First-principles data

| Formula | Space group | Theory | Result |
|---|---|---|---|
| NaTlWF6 (sodium thallium tungsten fluoride) | P-31c | r2SCAN+U | nearest neighbours (W–F) 1.98 Å; nearest neighbours (Na–F) 2.31 Å; nearest neighbours (Tl–F) 2.79 Å |
| TlCaVS4 (thallium calcium vanadium sulfide) | P21/m | r2SCAN+rVV10 | nearest neighbours (V–S) 2.13 Å; nearest neighbours (Ca–S) 2.85 Å; nearest neighbours (Tl–S) 3.19 Å |
| CsCeMnO3 | Cmcm | r2SCAN+U | nearest neighbours (Mn–O) 1.98 Å; nearest neighbours (Ce–O) 2.40 Å; nearest neighbours (Cs–O) 3.22 Å |
| Cu6PaO8Cl | Fm-3m | DFT (r2SCAN) | nearest neighbours (Cu–O) 1.94 Å; nearest neighbours (Pa–O) 2.29 Å; nearest neighbours (Cu–Cl) 3.29 Å |
| LiCmSiO4 | P21/c | DFT (r2SCAN) | nearest neighbours (Si–O) 1.63 Å; nearest neighbours (Li–O) 1.95 Å; nearest neighbours (Cm–O) 2.34 Å |
| Co-Rh compound Co2Rh3 | Immm | DFT (r2SCAN) | nearest neighbours (Co–Rh) 2.48 Å; nearest neighbours (Rh–Rh) 2.65 Å |
| C13H10N2O4 | P-1 | r2SCAN+rVV10 | nearest neighbours (C–H) 1.08 Å; nearest neighbours (O–N) 1.23 Å; nearest neighbours (C–C) 1.38 Å |
| C15H14BrNO2 | P-1 | r2SCAN+rVV10 | nearest neighbours (H–N) 1.02 Å; nearest neighbours (C–H) 1.08 Å; nearest neighbours (C–O) 1.23 Å; nearest neighbours (C–C) 1.39 Å; nearest neighbours (C–Br) 1.90 Å |